{"compound": "La4V5Si4O22(100)", "space_group": "C2/m", "system": "2 O termination above 3 V and, on the other side, LaO2 termination above O", "method": "r2SCAN", "avg. surface energy γs [J m⁻²]": 1.30, "tensile surface stress averaged over both faces and all in-plane directions [N/m]": -0.4}
{"compound": "SrCu9Sn4(101)", "space_group": "I4/mcm", "system": "Sr termination above Cu and, on the other side, Cu termination above Cu and Sn", "method": "r2SCAN", "avg. surface energy γs [J m⁻²]": 1.11, "tensile surface stress averaged over both faces and all in-plane directions [N/m]": 0.6}
{"compound": "angelellite (Fe4O3(AsO4)2)", "system": "(001) slab, O termination above Fe and, on the other side, O termination above FeO", "method": "r2SCAN+U", "avg. surface energy γs [J m⁻²]": 0.85, "position of filled surface states above the valence band edge [eV]": 0.47, "unoccupied surface-state position below the conduction band edge [eV]": 0.42, "tensile surface stress averaged over both faces and all in-plane directions [N/m]": 0.8}
{"compound": "Nb3Se4", "space_group": "P63/m", "system": "(21-30) surface, ending in Nb over Se, Se, Nb, Se, Nb, Nb, Se, Se, half a plane of Se and Se and, on the other side, ending in half a plane of Se over Nb, Se, Nb, Nb, Se, 2 Se, Se, Nb and Nb", "method": "r2SCAN", "avg. surface energy γs [J m⁻²]": 0.78, "tensile surface stress averaged over both faces and all in-plane directions [N/m]": 0.5}